Calculated properties

Calculations on Zn diffusion along the Σ5 (310)[001] symmetric tilt grain boundary in fcc Rh with r²SCAN (remark: this method missed its lab check) yield a segregation energy from the energetically most favorable site in bulk rhodium (negative if exothermic) of -0.14 eV.
Calculations on Ga diffusion along the Rh(111)/O-terminated α-quartz SiO₂(0001) coincidence interface (matched at 13:4 surface cells, rotated by 13.9°, SiO2 strained by -1.5% and -1.5%) with RPBE (remark: the same calculation in r2SCAN missed its lab check; an idealized interface) yield a segregation energy from the energetically most favorable site in bulk rhodium (negative if exothermic) of -1.00 eV.